1. orthorhombic LiSbSe$_{2}$ (No. 47): DFT-r2SCAN energy relative to the I41/amd order 50.66 meV/atom